amorphous In-Ga-Zn-O (In:Ga:Zn = 1:3:2), Zn atom (bonded to 4 O; 3.52 Å from the defect) at interstitial H (charge -1; as H on metal; nearest metals Zn at 1.9 Å, In at 1.9 Å, Ga at 2.6 Å, In at 2.8 Å and Zn at 2.8 Å)
functional: r²SCAN
remark: such values missed their lab check; a learned potential made the glass; usually not the lowest form at this charge; includes a lasting rearrangement of the glass
zinc-67 quadrupolar coupling C_Q: 17.7 MHz
electric-field-gradient (EFG) asymmetry η: 0.89

the aqueous equilibrium [MoO3(OH)]⁻ + C6H5NO2 ⇌ [MoO3(C6H4NO2)(H2O)]⁻, ligand, in any protonation state: picolinate
functional: PBE0-D3(BJ)/SMD//B3LYP-D4 with 12 explicit outer waters
remark: not checked against measurements, and ωB97M-V/SMD's mean absolute error on binding constants is 1.8 log units
logarithmic equilibrium constant log K at 25 °C: -1.2

VCp2 adsorbed on α-cristobalite SiO2(101) with 4.9 single silanols per nm², coverage 0.61 per nm², intact
functional: r2SCAN+rVV10
closest nonbonded contact between adsorbate V and surface H: 2.99 angstrom
largest Δd(V-C) on adsorption: -0.012 angstrom

amorphous InGaZnO4 (cooled at 270 K/ps), O atom (of a hydroxyl; neighbours In at 2.15 Å (which has 5 O), In at 2.18 Å (6 O), In at 2.43 Å (7 O); H at 0.978 Å; 0.98 Å from the defect) at interstitial H (charge +1; as a hydroxyl; nearest metals In at 2.6 Å, In at 2.7 Å, In at 2.8 Å, Ga at 2.8 Å and Zn at 2.9 Å)
functional: r²SCAN
remark: not checked against measurements; a learned potential made the glass; includes a lasting rearrangement of the glass; without the cell's charged background, about 0.2 eV higher per unit of positive charge; with the core hole its sign may differ
O 1s BE shift (initial state only) vs. mean O BE of the defect-free film: 0.75 eV
defect-induced initial-state shift in the O 1s binding energy of the same atom: 1.03 eV

aqueous cleavage of the Si-Si bond of SiF-Si at a corner of a ten-atom cage cut from silicon and capped with H, as on a (111) face (a cluster model of silicon) by F⁻, 3 additional explicit water molecules, 1 M etchant, associative mechanism
functional: r2SCAN-D4/SMD//B3LYP-D4
remark: this method missed its lab check
Gibbs free energy of the reactant complex relative to the separated reactants at 25 °C: 32.8 kJ mol⁻¹
Gibbs energy change from the separated reactants to the first intermediate (adduct) at 25 °C: 23.1 kJ mol⁻¹
Gibbs free energy change at 25 °C from the separated reactants to the second intermediate, with the bond broken and a new group bonded to the central atom: 62.5 kJ mol⁻¹
relative Gibbs energy of IM3 at 25 °C (bond broken, new group bound to the center, separated reactants = 0): 64.2 kJ mol⁻¹
free energy of the H-transfer transition state TS4 relative to the isolated reactants at 25 °C: 57.0 kJ mol⁻¹
Gibbs free energy of the product complex relative to the separated reactants at 25 °C: -60.5 kJ mol⁻¹

amorphous Si$_{3}$N$_{4}$ bearing 4.3 NH$_{2}$ groups and 4.3 NH groups per square nanometer, O atom (in C2H4O; bonded to C, and to Si of the surface) of reacted MeCHO (inserted into a surface Si-N bond), surface concentration Γ = 0.86 nm⁻²
functional: r2SCAN ΔSCF on r2SCAN+rVV10 geometries
remark: its lab check passed, but had no case like this; one small patch, and a learned potential made the glass; the surface is metastable, as it has a lower form; other products may be lower
O 1s binding energy (referenced to the vacuum level of the adsorbate-free surface, calibrated to one measured line): 535.35 eV

bare monoclinic ZrO$_{2}$($\bar{1}$11) substrate, ordered monolayer of the phosphonic acid C8H19O3P (R-PO(OH)2 → RPO3H* + H*, R = octyl, H* on a surface anion)
functional: rev-vdW-DF2
remark: this kind of calculation missed its lab check; at one density or more, a proton has passed between the heads, so the equation gives their average form; at one density or more, protons moved, so the layer isn't quite the equation's product
surface coverage giving the lowest energy per molecule, out of 2.25 and 4.51: 2.25 molecules/nm²

amorphous In-Ga-Zn oxide (In:Ga:Zn = 2:1:1), In atom (bonded to 5 O and 1 H; to 6 O without the defect; 2.19 Å from the defect) at an O vacancy holding one H (charge +1; as H on metal; the missing O was bonded to 2 In and 2 Zn; nearest metals Zn at 2.0 Å, In at 2.2 Å, In at 2.2 Å, Zn at 2.5 Å and Zn at 3.5 Å)
functional: HSE06 on r2SCAN geometries
remark: such values missed their lab check, which had only other elements; a learned potential made the glass
indium-115 quadrupolar coupling C_Q: -280 MHz

TiSi2 (Fddd), S trapped at a vacancy of Si, S next to 5 Ti and 7 Si, including the vacancy's formation, S taken from H2S with release of H2, removed Si referred to the pure element
functional: r2SCAN+rVV10 on rescaled r2SCAN geometries
remark: not checked against measurements
solution energy without ZPE correction: -0.20 eV
impurity solution energy after r2SCAN zero-point correction: -0.29 eV

sulfur–iron neutral-atom pair in isolation, lowest electronic state found, classical scattering, repulsive part of the potential, Fe projectile on a stationary S target, lab-frame energy
functional: scalar-relativistic r2SCAN
remark: not checked against measurements
elastic stopping cross section at 274 eV: 368 eV Å²
elastic stopping cross section at 823 eV: 676 eV Å²
elastic stopping cross section at 2742 eV: 1150 eV Å²
elastic stopping cross section at 8226 eV: 1600 eV Å²

clean W(110) surface, Mo(CO)6 adsorbed on a full inhibitor layer of iodoethane (bound by EtI → C2H4* + I* + ½ H2; 2.7 per nm²), surface cell area 1.48 nm²
functional: optB88-vdW//r2SCAN+rVV10
remark: not checked against measurements
E$_{ads}$ of the molecule (negative = bound): -0.54 eV

amorphous organosilicate dielectric (SiCOH) with a CH$_{2}$ bridge fraction of 0.25 (model composition Si$_{32}$C$_{16}$O$_{48}$H$_{32}$), based on 5 structures with 128 atoms each
functional: PBE0-D3(BJ) on r2SCAN+rVV10 geometries
remark: the glass is a bond-switching model
calculated Γ-point bandgap (median, with band-tail states): 7.08 eV